When an interstitial fluorine atom at the commensurate interface between tetragonal MoSi2(110) and the N-terminated (0001) surface of WC-type TaN (1 solute per 0.71 nm², 4:9 surface unit cell match, twist angle 0.1°, TaN strain 2.8% and 2.5%) is calculated with PBEsol (remark: not checked against measurements; an idealized interface, with no sites tried inside the TaN), the segregation energy from an interstitial site in bulk MoSi2 (negative if bound) (most stable site) is -4.92 eV.